At the B3PW91 level, enargite-type copper thiophosphate (under biaxial strain of -1% in the (010) plane) shows a calculated minimum vertical band gap of 2.751 eV.

According to GW (G0W0 from HSE06), trigonal MgZn2S2Te (#156) has a calculated minimum vertical band gap of 2.011 eV.

At the HSEsol level, hexagonal LiAuC2 (#187) shows a calculated minimum vertical band gap of 2.403 eV.

According to HSE06, NaAgCdGeSe4 (I-4) (+0.5% uniaxial strain along [100]) has a calculated minimum vertical band gap of 1.831 eV, an energy difference ΔE with respect to the unstrained lattice of 0.056 meV/atom and an axial stress under uniaxial loading (tensile positive) of 0.133 GPa.

At the HSE12s level, tetragonal Na2TlPSe4 (#121) (at a pressure of 6 GPa) shows a calculated minimum vertical band gap of 2.711 eV.

According to HISS, monoclinic SbGa3N3As (#8) has a calculated minimum vertical band gap of 1.232 eV.

According to GW (G0W0 from HSE06), hexagonal SrCaNBr (#186) (using the SrCaNI cell parameters) has a calculated minimum vertical band gap of 3.222 eV.

According to HSE06, gamma-cuprous bromide (at a pressure of 1 GPa) has a calculated minimum vertical band gap of 2.151 eV. Experimentally, CuBr (cubic, F-43m) at ambient pressure has a band gap of 2.94 eV (300 K, direct).

According to HSE06, orthorhombic ordered Ga1.5Al0.5AsBi (#25) (using the Ga3AlAs2Sb2 cell parameters) has a calculated minimum vertical band gap of 0.243 eV.

At the r2SCAN+rVV10 level, cubic K2YO6I (#225) (under biaxial strain of +1% in the (001) plane) shows a calculated minimum vertical band gap of 3.018 eV.

According to DD-PBE0, NaAlAsH (P63mc) (+1% uniaxial strain along [11-20]) has a calculated minimum vertical band gap of 3.456 eV.

According to DD-RSH-CAM, trigonal Al2BP3 (#156) (uniaxial ε_[0001] = +3%, ε⊥ = 0) has a calculated minimum vertical band gap of 2.017 eV.

At the r2SCAN0+SOC level, rhombohedral Ga2AlBP4 (#160) (using the Ga2AlBAs4 cell parameters) shows a calculated minimum vertical band gap of 2.177 eV.

At the HSE06 level, hexagonal Y2CN2O2 (#194) shows a calculated minimum vertical band gap of 5.126 eV.

According to evGW0@r2SCAN, Mg3Ga2O6 (R3m) (-1.6% biaxial strain in the (0001) plane) has a calculated minimum vertical band gap of 5.177 eV.

According to HISS, rhombohedral Al5P3BiSb (#160) has a calculated minimum vertical band gap of 0.907 eV.